First-principles data

HSE06 run on an N vacancy near the interface of SiO2 on GaN(1-100), 0.6 Å into the GaN from interface 2, at a site bonded to 3 Ga + 1 Si (remark: one site in one model; the defect moves or rebonds away from this site) finished: total spin moment in charge state 0 = 1 μ_B, minimum Ga–Ga distance across the vacancy (q = 0) = 3.18 Å, largest Hirshfeld-projected spin on any one atom, an Si atom, charge state 0 = 0.52 μ_B
rev-vdW-DF2//r2SCAN+rVV10 run on AlMe2Cl adsorbed on fluorinated α-Al2O3(0001), with 15.3 bridging F per nm², molecular adsorbate, areal density 0.73 nm⁻² (remark: not checked against measurements; counts from the monomer, though the vapour can be largely dimers) finished: adsorbate binding energy Eb (more negative = stronger binding) = -0.35 eV
RPBE + transition-state theory with r2SCAN vibrations run on adatom of palladium on the Pd–Si-terminated (10-10) facet of Pd2Si in the Fe2P structure, unreconstructed, termination with the lowest surface energy (remark: the same calculation in r2SCAN missed its lab check on pure metals' adatoms; the vibrations may not be converged with the k-points; the crystal distorts easily, so it may depend on the cell; may be far off, as the crystal is nearly unstable) finished: lg D_defect (D in cm²/s, 300 °C, along [001]) = -9.8, log10 of the surface diffusion coefficient for mass transport times layer thickness, δD_s in cm³/s, at 100 °C along [001] for the stoichiometric crystal = -22.9, log10 of the surface diffusion coefficient for mass transport times layer thickness, δD_s in cm³/s, at 300 °C along [001] for the stoichiometric crystal = -19.0, log10 of the surface diffusion coefficient for mass transport times layer thickness, δD_s in cm³/s, at 400 °C along [001] for the stoichiometric crystal = -17.8
CCSD(T)//ωB97X-D3(BJ) run on gas-phase negative ion formation via e⁻ + MoCl4 → MoCl3⁻ + Cl (remark: not checked against measurements) finished: thermodynamic threshold (T = 0 K) = 0.85 eV
r²SCAN run on TiAlN2 [I4_1/amd], Zn_Al, ordered phase of the alloy finished: Bader charge on Zn = 1.20 e, μ(Zn) = 0.0 μ_B, relaxation volume = 2.8 Å^3, shortest zinc-nitrogen distance = 2.07 Å
LAK + Landauer transport run on Σ37 (610)[001] symmetric tilt grain boundary in rock-salt TiN (remark: the same calculation in r2SCAN missed its lab check on pure metals' clean boundaries) finished: resistance–area product (RA) = 1.62 fΩ m², mean probability of electron backscattering at the interface = 65.2 %, ballistic Landauer conductance per unit area = 0.4017 ×10¹⁵ S/m²
scalar-relativistic LDA run on pair of neutral C and Re atoms in vacuum, lowest state identified, atoms colliding head-on, vs. initial relative kinetic energy (remark: not checked against measurements; lacks spin-orbit coupling, which matters here) finished: minimum internuclear distance at a collision energy of 1 eV = 1.270 Å, minimum internuclear distance at a collision energy of 3 eV = 1.240 Å, minimum internuclear distance at a collision energy of 10 eV = 1.160 Å, minimum internuclear distance at a collision energy of 30 eV = 1.028 Å, minimum internuclear distance at a collision energy of 100 eV = 0.833 Å
PBEsol run on W replacing Si at the coincidence heterointerface of the tetragonal polymorph of WSi2, (110) face, and the Ti-terminated (111) face of TiN, Γ = 1/0.71 nm⁻² (antisite atoms), 4:9 surface-cell registry, azimuthal rotation 0.2°, TiN strained 1.2% and 0.4% (remark: the same calculation in r2SCAN missed its lab check; an idealized interface, with no sites tried inside the TiN; the conductor would break within itself first) finished: work-of-separation change per antisite atom, Rice–Wang, WSi2 fracture surface (embrittling if negative) = -0.83 eV
HSE06 run on Ni-for-S substitution in a freestanding 2H-phase MoS2 monolayer (remark: the spin is unsure; may be a broken-symmetry spin state; such sites, shapes and spins missed their lab check) finished: total spin moment, charge state -1 = 1 μ_B
B3LYP-D4/C-PCM run on the intermediate in the aqueous oxidation of the Si-Si bond of Si(OH)F-Si on an edge of a ten-atom cage cut from silicon and capped with H, as on a (100) face (a cluster model of silicon) by H2O2, 3 further explicit waters, etchant at 1 mol/L, multistep oxidation; at this point: adduct finished: Si(central)–Si(leaving) bond length = 2.372 Å
CCSD(T)//ωB97X-D3(BJ) run on unimolecular gas-phase decomposition of FeH2(CO) to FeH2 + CO (remark: not checked against measurements; a ground state's spin is unsure) finished: BDE(0 K) = 0.40 eV
r²SCAN run on chlorine substituting for oxygen in amorphous indium zinc oxide with In:Zn = 1:3, charge -1, as a chloride ion, with two electrons trapped near it, with Cl bonded to Zn at 2.36 Å, Zn at 2.43 Å, Zn at 2.50 Å, In at 2.81 Å (remark: a learned potential made the glass; in a larger cell the conduction band may take its electrons) finished: highest local vibrational mode frequency of the defect (harmonic, frozen host) = 257 cm⁻¹, net charge on that Cl (Bader partitioning) = -0.68 e
PBEsol run on Mg solute at the Σ13(320)[001] symmetric tilt grain boundary of fcc Cu, solute concentration per unit boundary area: 1.45 nm⁻² (remark: the same calculation in r2SCAN missed its lab check) finished: min. E_seg, E(most stable segregation site) − E(most stable site in bulk Cu) = -0.75 eV
a mean-field microkinetic model on r2SCAN+rVV10//rev-vdW-DF2 (worse than guessing on published processes) run on thermal ALD of Al3Ti on Al-terminated Al3Ti(110) from TiCpCl3, then AlH(CH3)2, doses: 10 Pa for 2 s then 100 Pa for 10 s, with 5 s purges (remark: this model missed its lab check; the model has no sink for the precursor's carbon, so any that stays limits growth; the cycles deposit an excess of the co-reactant's metal, with solid C favoured; the co-reactant alone keeps depositing its own metal) finished: net Al loading per cycle at T = 200 °C = 11 atoms/nm², net Ti loading per cycle at T = 200 °C = 0.00 atoms/nm², net Al loading per cycle at T = 300 °C = 1700 atoms/nm², net Ti loading per cycle at T = 300 °C = 0.00 atoms/nm², net Al loading per cycle at T = 400 °C = 52000 atoms/nm², net Ti loading per cycle at T = 400 °C = 0.039 atoms/nm²
ωB97M-V//ωB97X-D3(BJ) run on the gas-phase dissociative ionization e⁻ + ScCp3 → ScCp2⁺ + Cp + 2 e⁻ (remark: not checked against measurements) finished: thermodynamic threshold (T = 0 K) = 8.18 eV
r2SCAN-D4//ωB97X-D3(BJ) run on gaseous MoCpH⁻, sextet, anion of: (cyclopentadienyl)hydridomolybdenum finished: ΔE_elec (doublet − sextet) = 0.48 eV, electronic energy of the quartet relative to the sextet = 0.49 eV
HSE06 run on wurtzite Al0.67Sc0.33N with Ca on 2.08% of the cation sites and Ti on 2.08% of the cation sites, stress-free, one quasi-random Al30Sc16TiCaN48 cell finished: c-axis longitudinal speed of sound under open-circuit conditions = 8.65 km/s
RPBE on rescaled rev-vdW-DF2 geometries run on Si adatom on the Al-terminated Al3Ta(110) surface, silicon in the energetically favored site, area density 1.4 nm⁻² (remark: the same calculation in rev-vdW-DF2 missed its lab check on pure metals; metastable, as a structure with a displaced host atom lies lower) finished: adsorption energy (Si taken from solid Si, negative if exothermic) = 0.59 eV
RPBE//r2SCAN+rVV10 run on otherwise pristine GaAs(001)-(2×4)β2, reaction PH3(g) + CH3* → PH2* + CH4(g) (exchange with a surface group; the molecule's H atom bonds to the surface group's C atom, and the rest of the molecule stays on the surface) at a surface Ga atom at the trench's edge, neighbouring As site occupied by H, cell area 2.55 nm² (remark: not checked against measurements) finished: adsorption energy before reaction (negative if bound) = -0.14 eV, energy change on going from the separated reactants to the separated products = -0.06 eV, energy of reaction from isolated reactants to adsorbed products, before any product desorbs = 0.06 eV, E_des (product) = -0.13 eV
LAK on r2SCAN+rVV10 geometries run on P-doped 2H-WSe2 (P63/mmc, 6.25% of Se sites substituted, 2.0×10²¹ cm⁻³), bulk layered structure, periodically repeated neutral impurities, r2SCAN+rVV10 lattice of the pure host, spin-orbit coupling not included (remark: the same calculation in HSE06 missed its lab check) finished: calculated Δ(EC − EV) on doping for the host-like band edges = -0.276 eV
DD-PBE0 on HSE06 geometries run on monoclinic HfO2, As_O, net charge 0, electron spin 1/2, host O site with 3 bonds to Hf averaging 2.08 Å, symmetry close to C1 (remark: this charge is never the stable one) finished: integrated spin density summed over all As sites = 0.57 electrons, integrated spin density summed over all Hf sites = 0.11 electrons, integrated spin density summed over all O sites = 0.32 electrons
transition-state theory on rev-vdW-DF2//r2SCAN+rVV10 run on m-ZrO2(-111) hydroxylated with 4.5 bridging OH nm⁻², reaction C3H9OSi* + H* → C3H10OSi at a full inhibitor layer of (dimethylamino)trimethylsilane (bound by SiMe3(NMe2) + H* → SiC3H9* + C2H7N; 3.0 per nm²), supercell area of 1.33 nm² (remark: r2SCAN+rVV10 missed its lab check on layers' densities and losses) finished: Arrhenius Ea,fwd at 250 °C = 0.38 eV, decadic logarithm of the rate constant for the forward step in s⁻¹ at 250 °C = 8.5, Ea for desorption of the gaseous product (Arrhenius, 250 °C) = 1.18 eV, log10 of the desorption rate constant of the gaseous product in s⁻¹ at 250 °C = 7.8
ωB97M-V/SMD//B3LYP-D4 run on aqueous-phase hydrolysis of the Si-O linkage by H3O⁺ in the Si(OH)3-OSi(OH)3 cluster representing SiO2, 4 additional explicit H₂O, etchant at 1 mol L⁻¹, associative reaction path (remark: this method missed its lab check; probably too high, as the hydronium must stay beside the bond) finished: gas-phase electronic term ΔE‡_gas of the Gibbs energy of activation at 25 °C = -57.3 kJ/mol, continuum solvation contribution to the Gibbs energy of activation at 25 °C = 64.0 kJ/mol, ZPE part of the Gibbs barrier (25 °C) = 12.9 kJ/mol, thermal enthalpy contribution to the Gibbs free energy of activation at 25 °C = -5.7 kJ/mol, −TΔS‡ at 25 °C = 67.0 kJ/mol
ωB97M-V//PBE0-D3(BJ) run on gas-phase reaction SiF3(OH) → SiF3 + OH (remark: not checked against measurements) finished: bond-breaking enthalpy at 298 K = 581.4 kJ/mol, ΔrG (298 K, 1 bar) = 536 kJ/mol, ΔrG (500 K, 1 bar) = 506 kJ/mol, ΔrG (700 K, 1 bar) = 475 kJ/mol